Ba2 O6 Pb1 Sn1 [Fm-3m, no. 225] by MACE-MPA-0 (machine-learned potential) (remark: doubtful: the cell and its end members may not have kept one structure) => enthalpy of mixing ΔH_mix from the Pm-3m end members BaSnO3 and BaPbO3 3.872 meV per atom